First-principles data

| compound | space group | system | theory | result |
|---|---|---|---|---|
| α-plumbic oxide | Pbcn, No. 60 | absolute temperature 600 K | r2SCAN | median free path (heat carriers) 18 nm; median speed (heat carriers) 2.1 km/s; median lifetime (heat carriers) 7.8 ps |
| ZrCuSn2 | P4/nmm | - | r2SCAN | superconducting temperature at other mu star (0.10) 1.5 K; superconducting temperature at other mu star (0.16) 0.46 K |